Calculated properties

When the reaction acac* → CH3C(CH)O* + CH3CO* on Ru(10-15) (acac: acetylacetonate) is calculated with rev-vdW-DF2 (remark: this method missed its lab check), the transition-state energy relative to the adsorbed reactant is 0.67 eV.
We ran r2SCAN+rVV10//rev-vdW-DF2 on Si(CH3)(OH)(ads) → SiCH3(ads) + OH(ads) on Mo(110) (remark: the same calculation in rev-vdW-DF2 missed its lab check) and found that its transition-state energy relative to the adsorbed reactant is 0.25 eV.